Computed values

Task: estimate the DFT-r2SCAN result for In substituting for Mg (site 2 of 2) in Mg<sub>2</sub>S<sub>5</sub>Zn<sub>3</sub> in R3m, No. 160 (substitution level 1/8).
Answer: energy of substitution 3.23 eV

Q: What does DFT-PBEsol give for Hf at a substitutional site in protactinium (Pa) in Fm-3m, No. 225 (substitution level 1/27)?
A: The energy of substitution is 0.27 eV.

Q: What does DFT-PBEsol give for Ga substituting for Si (site 1 of 4) in C<sub>5</sub>Si<sub>4</sub>Sn in P3m1, No. 156 (substitution level 1/16)?
A: The energy of substitution is 1.86 eV.

Task: estimate the SevenNet-l3i5 (machine-learned potential) result for Mg substituting for Al in copper aluminum ditelluride (CuAlTe<sub>2</sub>) in I-42d, No. 122 (substitution level 1/8).
Answer: energy of substitution -0.42 eV

Q: What does DFT-r2SCAN give for Rb substituting for K in tetragonal potassium niobate (substitution level 1/8)?
A: The energy of substitution is 0.42 eV.

Task: estimate the PET-OMAD-S (machine-learned potential) result for Si substituting for Ga (next to 6 Ga, 2 Hf and 4 Ti) in Ga<sub>4</sub>HfTi in I-4m2, No. 119 (substitution level 1/16).
Answer: energy of substitution 0.04 eV

Q: What does DFT (LDA) give for S substituting for P (site 1 of 2) in Al<sub>3</sub>As<sub>3</sub>Ga<sub>2</sub>InP<sub>3</sub> in Cm, No. 8 (substitution level 1/9) (remark: doubtful: it includes the strain energy of another functional's geometry)?
A: The energy of substitution is 0.07 eV.

Q: What does DFT-PBE give for Li substituting for Na in antifluorite sodium oxide (substitution level 1/32)?
A: The energy of substitution is -0.46 eV.

Task: estimate the WC result for Ti substituting for Ga (next to 4 Sb) in AsGa<sub>2</sub>In<sub>2</sub>Sb<sub>3</sub> in P1, No. 1 (substitution level 1/8) (remark: doubtful: it includes the strain energy of another functional's geometry).
Answer: energy of substitution 1.06 eV

Task: estimate the DFT-PBEsol result for Cd substituting for Ga in IGZO (InGaZnO<sub>4</sub>) in R3m, No. 160 (substitution level 1/4).
Answer: energy of substitution 3.94 eV

Task: estimate the DFT-PBEsol result for O substituting for N (site 1 of 4) in alpha-silicon nitride (substitution level 1/16).
Answer: energy of substitution 1.26 eV

Q: What does SCAN give for W substituting for Zr (site 2 of 2) in HfN<sub>4</sub>Zr<sub>3</sub> in R-3m, No. 166 (substitution level 1/12) (remark: doubtful: it includes the strain energy of another functional's geometry)?
A: The energy of substitution is 4.42 eV.

Q: What does r2SCAN+D3(BJ) give for Zr substituting for Nb (site 4 of 4) in Nb6AsP5 in C2 (1 in 30)?
A: The energy of substitution is -0.34 eV.

Task: estimate the PET-OMAD-S (machine-learned potential) result for Ge substituting for Ga (site 2 of 3) in CuGa<sub>8</sub>Y<sub>2</sub> in Cmmm, No. 65 (substitution level 1/24).
Answer: energy of substitution 0.03 eV

Task: estimate the PET-OMat-S (machine-learned potential) result for Al substituting for Zn in BeSe<sub>2</sub>Zn in I-42d, No. 122 (substitution level 1/8).
Answer: energy of substitution 0.70 eV

Q: What does DFT-r2SCAN give for Ni substituting for Ir in Ti2Ru2IrRhAl2 in I4mm (1 in 4)?
A: The energy of substitution is 1.32 eV.

Task: estimate the LAK result for C substituting for As (next to 2 Al, 2 Ga and 2 Sc) in Al<sub>2</sub>As<sub>4</sub>GaSc in I4/mmm, No. 139 (substitution level 1/16) (remark: doubtful: it includes the strain energy of another functional's geometry).
Answer: energy of substitution 1.07 eV

Q: What does DFT-r2SCAN give for O substituting for Cl in AgCl in R-3m (under +2.4% of biaxial strain in the (111) plane, 1 in 16) (remark: doubtful: it includes the strain energy of another functional's geometry)?
A: The energy of substitution is 1.88 eV.

Q: What does DFT-r2SCAN give for As substituting for Si (site 1 of 8) in HfSi<sub>4</sub>TiW<sub>2</sub> in Pm, No. 6 (substitution level 1/16)?
A: The energy of substitution is 0.49 eV.

Task: estimate the PET-MAD-S 1.6 (machine-learned potential) result for Ba substituting for Sr in CdSr in Pm-3m, No. 221 (substitution level 1/16).
Answer: energy of substitution 0.03 eV

Q: What does DFT-PBEsol give for Cl substituting for O in delafossite copper indium oxide (substitution level 1/14)?
A: The energy of substitution is 2.65 eV.

Task: estimate the DFT-PBEsol result for Ag substituting for Cd in CdMgP<sub>4</sub>Sn<sub>2</sub> in I-4, No. 82 (substitution level 1/4).
Answer: energy of substitution 1.13 eV

Q: What does r2SCAN+rVV10 give for Zn substituting for In in a sheet of Ga<sub>3</sub>InSe<sub>4</sub> (substitution level 1/4) (remark: doubtful: it includes the strain energy of another functional's geometry)?
A: The energy of substitution is 0.80 eV.

Q: What does r2SCAN+D4 give for I substituting for Te (next to 3 Ga) in GaInSeTe in P3m1, No. 156 (substitution level 1/8) (remark: doubtful: it includes the strain energy of another functional's geometry)?
A: The energy of substitution is 0.85 eV.